Q: What does r2SCAN give for ScN in Fm-3m (in tension along [100], other stresses relaxed)?
A: The lowest normal-mode frequency of a small supercell at tensile strain ε = 2.5% (centre-of-mass translations omitted, negative for an unstable mode) is 4.82 THz.

Q: What does r2SCAN give for SrF2 in Fm-3m (fluorite-type structure, in tension along [110], other stresses relaxed)?
A: The lowest normal-mode frequency of a small supercell at tensile strain ε = 12.5% (centre-of-mass translations omitted, negative for an unstable mode) is 1.44 THz.

Q: What does r2SCAN give for Al3Sc in Pm-3m (L1_2 structure, uniaxial tension along [211], all other stress components relaxed)?
A: The lowest normal-mode frequency of a small supercell at tensile strain ε = 12.5% (centre-of-mass translations omitted, negative for an unstable mode) is 1.82 THz and the lowest normal-mode frequency of a small supercell at tensile strain ε = 15% (centre-of-mass translations omitted, negative for an unstable mode) is 0.52 THz.

Task: estimate the r2SCAN result for W in Pm-3n (A15 phase, pure shear stress on the (001) plane in the [010] direction).
Answer: min. phonon freq. (24.5% shear strain, small-supercell q-points, excl. Γ acoustic modes, imaginary if < 0) 0.47 THz

Q: What does r2SCAN give for MgF2 in P42/mnm (rutile-type structure, in shear on (110) along [001], other stresses relaxed)?
A: The min. phonon freq. (24.5% shear strain, small-supercell q-points, excl. Γ acoustic modes, imaginary if < 0) is 1.07 THz.

Q: What does r2SCAN give for Ru in Fm-3m (constant hydrostatic P = −2 GPa, (111)[11-2] shear, other σij relaxed, stress and strain referenced to the state under P alone) (remark: past the first instability in r2SCAN)?
A: The min. phonon freq. (10.5% shear strain, small-supercell q-points, excl. Γ acoustic modes, imaginary if < 0) is -1.33 THz, the min. phonon freq. (14% shear strain, small-supercell q-points, excl. Γ acoustic modes, imaginary if < 0) is -3.06 THz and the min. phonon freq. (21% shear strain, small-supercell q-points, excl. Γ acoustic modes, imaginary if < 0) is -5.22 THz.